B at the Ga position adjacent to interstitial N in wurtzite GaN (space group P63mc) (charge +1, Cs symmetry, atom: the defect's B, with 4 N as neighbours) was studied in DFT (r2SCAN), where its ωE (stiffest axis, all other atoms clamped) equals 704 cm^-1, its single-atom vibrational frequency along the axis of intermediate stiffness with all other atoms frozen equals 678 cm^-1 and its single-atom vibrational frequency in the softest direction with all other atoms frozen equals 634 cm^-1.

Within PBEsol at r2SCAN's lattice, O on N's site next to Si on B's site in BN (space group F-43m) (charge 0, Cs symmetry, atom: the defect's O, with 2 B and 1 Si as neighbours) is found to have an ωE (stiffest axis, all other atoms clamped) of 854 cm^-1.